Simulation summary

| Formula | Symmetry | Theory | Depth of the in-gap state of the self-trapped hole [eV] | Self-trapping energy EST of a hole [eV] |
|---|---|---|---|---|
| AuSeO3Br | P-1 | r2SCAN+rVV10 | 0.58 | 0.08 |